Simulation summary

Formula  Space group  Method  Result
Ta2WB2 (201) surface  P4/mbm, no. 127  r2SCAN meta-GGA  surface energy 3.39 J/m2
Ni6InAs  P4/mmm, no. 123  r2SCAN meta-GGA  bulk modulus 191 GPa